{"formula": "MnP-type PdGe", "sg": "Pnma", "xc": "optB88-vdW", "mean density of states in a window of roughly ±0.2 eV centred on EF [states/eV per atom]": 0.263, "polycrystalline shear modulus in the Voigt-Reuss-Hill approximation [GPa]": 42.76, "isotropic Young's modulus in the Voigt–Reuss–Hill (VRH) scheme [GPa]": 113.6, "Poisson's ratio (Voigt–Reuss–Hill average)": 0.328, "polycrystalline longitudinal sound velocity [km/s]": 4.391, "transverse sound velocity vt of the polycrystalline aggregate [km/s]": 2.220}
{"formula": "CdI2-type hafnium ditelluride", "case": "+2.25% shear deformation between [1-100] and [11-20]", "xc": "vdW-DF3-opt2", "mean density of states in a window of roughly ±0.2 eV centred on EF [states/eV per atom]": 0.291, "⟨vF⟩ [10⁵ m/s]": 4.698, "E_strain [meV atom⁻¹]": 1.272, "shear stress [GPa]": 0.700}
{"formula": "CaPdAu", "sg": "Imma", "xc": "HISS", "mean density of states in a window of roughly ±0.2 eV centred on EF [states/eV per atom]": 0.234}
{"formula": "Ba2Ge4NiPtRu2", "sg": "P-4m2", "case": "under biaxial strain of +2.25% in the (001) plane", "xc": "HSE06", "mean density of states in a window of roughly ±0.2 eV centred on EF [states/eV per atom]": 0.240}
{"formula": "Ba2Cu4GaZn3", "sg": "P-4m2", "xc": "r2SCAN", "mean density of states in a window of roughly ±0.2 eV centred on EF [states/eV per atom]": 0.444}
{"formula": "V5AuC2", "sg": "Immm", "xc": "HSE06", "mean density of states in a window of roughly ±0.2 eV centred on EF [states/eV per atom]": 0.362}
{"formula": "Co4Fe3Ni", "sg": "P-4m2", "xc": "LDA", "remark": "doubtful", "mean density of states in a window of roughly ±0.2 eV centred on EF [states/eV per atom]": 1.563, "spin polarization near EF [%]": 11.95, "largest local spin magnetic moment μ_spin [μB]": 1.827, "magnetocrystalline anisotropy energy (positive for an easy axis) [meV atom⁻¹]": -0.014, "uniaxial magnetocrystalline anisotropy constant Ku (positive for easy axis) [MJ/m³]": -0.228, "orbital contribution to the magnetic moment of the most magnetic element [μB]": 0.050}
{"formula": "HfNW", "sg": "P4/nmm", "xc": "PBEsol", "mean density of states in a window of roughly ±0.2 eV centred on EF [states/eV per atom]": 0.419, "polycrystalline shear modulus in the Voigt-Reuss-Hill approximation [GPa]": 162.4, "isotropic Young's modulus in the Voigt–Reuss–Hill (VRH) scheme [GPa]": 410.1, "stiffness matrix element C11 [GPa]": 497.6, "stiffness matrix element C12 [GPa]": 180.6, "stiffness matrix element C13 [GPa]": 174.6}